Simulation summary

Within r2SCAN, Sc4C2S [#63] is found to have a shear modulus of 81.1 GPa, a Young's modulus of 199 GPa, a Poisson ratio of 0.22, a density of 3.61 g/cm³, a hydrostatic bulk modulus of 120 GPa and a universal anisotropy index of 0.13.
LaMgPt2Ge2 [#164] was studied in r2SCAN, where its shear modulus equals 43.7 GPa, its Young's modulus equals 117 GPa, its Poisson ratio equals 0.33, its density equals 9.91 g/cm³, its hydrostatic bulk modulus equals 112 GPa and its universal anisotropy index equals 0.72.
Cu2MgSi4O12 [P-1] was studied in r2SCAN, where its shear modulus equals 58.6 GPa, its Young's modulus equals 146 GPa, its Poisson ratio equals 0.24, its density equals 3.65 g/cm³, its hydrostatic bulk modulus equals 79.6 GPa and its universal anisotropy index equals 2.4.
MgNb4O10 [P1] was studied in r2SCAN, where its shear modulus equals 79.6 GPa, its Young's modulus equals 205 GPa, its Poisson ratio equals 0.29, its density equals 5.21 g/cm³, its hydrostatic bulk modulus equals 159 GPa and its universal anisotropy index equals 0.31.
RbTl5Cl6 [#12] was studied in r2SCAN+rVV10, where its shear modulus equals 7.0 GPa, its Young's modulus equals 19.2 GPa, its Poisson ratio equals 0.37, its density equals 5.60 g/cm³, its hydrostatic bulk modulus equals 23.7 GPa and its universal anisotropy index equals 10.
Mn3Al2Ge [#65] was studied in r2SCAN, where its shear modulus equals 78.3 GPa, its Young's modulus equals 188 GPa, its Poisson ratio equals 0.20, its density equals 5.81 g/cm³, its hydrostatic bulk modulus equals 103 GPa and its universal anisotropy index equals 0.28.
Ca2Rh4ZnGa3 [#115] was studied in r2SCAN, where its shear modulus equals 31.6 GPa, its Young's modulus equals 86.8 GPa, its Poisson ratio equals 0.37, its density equals 7.08 g/cm³, its hydrostatic bulk modulus equals 113 GPa and its universal anisotropy index equals 0.26.
Within r2SCAN, Th2SbN2 [#139] is found to have a shear modulus of 37.3 GPa, a Young's modulus of 96.2 GPa, a Poisson ratio of 0.29, a density of 8.94 g/cm³, a hydrostatic bulk modulus of 73.5 GPa and a universal anisotropy index of 1.7. In the lab, it shows a density of 9.17 g/cm³ (U2N2Sb type, X-ray density).
Within r2SCAN, Ni3Pt2 [I4/mmm] is found to have a shear modulus of 91.5 GPa, a Young's modulus of 242 GPa, a Poisson ratio of 0.32, a density of 14.9 g/cm³, a hydrostatic bulk modulus of 228 GPa and a universal anisotropy index of 0.85.
Within r2SCAN, Ba2InSnO6 [#225] is found to have a shear modulus of 60.3 GPa, a Young's modulus of 156 GPa, a Poisson ratio of 0.30, a density of 6.80 g/cm³, a hydrostatic bulk modulus of 129 GPa and a universal anisotropy index of 0.31.
Bi2MgInO6 [#146] was studied in r2SCAN, where its shear modulus equals 51.5 GPa, its Young's modulus equals 135 GPa, its Poisson ratio equals 0.31, its density equals 8.04 g/cm³, its hydrostatic bulk modulus equals 114 GPa and its universal anisotropy index equals 0.18.
Within r2SCAN, Cu8GaAl2 [#12] is found to have a shear modulus of 48.4 GPa, a Young's modulus of 131 GPa, a Poisson ratio of 0.35, a density of 7.82 g/cm³, a hydrostatic bulk modulus of 148 GPa and a universal anisotropy index of 4.6.